Computed values

[DFT (r2SCAN)] Ta3PdIr2 (No. 123): formation energy per atom = -0.52 eV per atom
[RPA@r²SCAN] Ta3TiC4 (No. 221): formation energy per atom = -0.81 eV per atom
[BLYP] Ir3Cu5 (P4mm) (remark: doubtful: it includes the strain energy of another functional's geometry): formation energy per atom = 0.17 eV per atom
[PET-OMat-S (machine-learned potential)] Fe3Cd (No. 223): formation energy per atom = 0.37 eV per atom
[DFT (PBEsol)] Ba2NiI (No. 11): formation energy per atom = -0.74 eV per atom
[DFT (PBEsol)] Hf4Fe3Co (No. 123): formation energy per atom = -0.35 eV per atom
[MACE-MPA-0 (machine-learned potential)] MgCd2Zn2O5 (C222): formation energy per atom = -1.62 eV per atom
[MACE-MPA-0 (machine-learned potential)] Ti6RhPd (No. 200): formation energy per atom = -0.39 eV per atom
[vdW-DF-cx] Mg6PbO8 (No. 225): formation energy per atom = -2.53 eV per atom
[TPSS] SrPbHf2O6 (No. 51), ordered, space group Pmma, 33% unlike pairs (remark: doubtful: it includes the strain energy of another functional's geometry): formation energy per atom = -3.04 eV per atom
[DFT (r2SCAN)] CdHg2Zn3Se6 (No. 25): formation energy per atom = -0.61 eV per atom
[DFT (r2SCAN)] Ba2CaAs2 (No. 72): formation energy per atom = -1.36 eV per atom
[DFT (r2SCAN)] LaPtGa3 (I4mm): formation energy per atom = -0.93 eV per atom
[DFT (LDA)] In2ZrC (No. 194): formation energy per atom = 0.68 eV per atom
[r²SCAN+D3(BJ)] C5H9NO3S (No. 1): formation energy per atom = -0.49 eV per atom
[hybrid DFT (HSE06)] RbBaAs (No. 189): formation energy per atom = -0.74 eV per atom
[r²SCAN+rVV10] C4H24Cl2N8NiO8S4 (P-1) (remark: doubtful: it includes the strain energy of another functional's geometry): formation energy per atom = -0.49 eV per atom
[DFT (r2SCAN)] RuNi12Ga3 (No. 123): formation energy per atom = -0.19 eV per atom
[DFT (LDA)] Sn4PbCdSe6 (No. 12) (remark: doubtful: it includes the strain energy of another functional's geometry): formation energy per atom = -0.42 eV per atom
[mBEEF] Mo3S4Te2 (No. 164) (remark: doubtful: it includes the strain energy of another functional's geometry): formation energy per atom = -0.39 eV per atom
[DFT (LDA)] Sc6FeSe2 (No. 189) (remark: doubtful: it includes the strain energy of another functional's geometry): formation energy per atom = -0.84 eV per atom
[DFT (PBEsol)] ScGaH4F2 (No. 139): formation energy per atom = -1.09 eV per atom
[vdW-DF-cx] PdNi3GeSi3 (No. 146) (remark: doubtful: it includes the strain energy of another functional's geometry): formation energy per atom = -0.32 eV per atom
[DFT (r2SCAN)] MgZnSn2As4 (No. 40): formation energy per atom = -0.30 eV per atom
[r²SCAN+D4] Sb4O2S2TeSe (No. 2), ordered, space group P-1, 67% unlike pairs (remark: doubtful: it includes the strain energy of another functional's geometry): formation energy per atom = -0.67 eV per atom
[DFT (r2SCAN)] Ga4Al3N4As3 (No. 44): formation energy per atom = -0.59 eV per atom
[MACE-MPA-0 (machine-learned potential)] Nb4Fe2NiPtSn4 (No. 82): formation energy per atom = -0.29 eV per atom
[PET-OMat-S (machine-learned potential)] K4NiP2 (No. 166) (remark: not the ground state): formation energy per atom = -0.27 eV per atom
[DFT (LDA)] VNbS2Se2 (P-3m1) (remark: doubtful: it includes the strain energy of another functional's geometry): formation energy per atom = -1.00 eV per atom
[DFT (PBEsol)] SnZn3S2Se2 (No. 35): formation energy per atom = -0.53 eV per atom
[BLYP] AgMnSe2 (No. 160) (remark: doubtful: it includes the strain energy of another functional's geometry): formation energy per atom = -0.24 eV per atom
[DFT (LDA)] Ni2Ag2Sn3 (No. 38) (remark: doubtful: it includes the strain energy of another functional's geometry): formation energy per atom = 0.06 eV per atom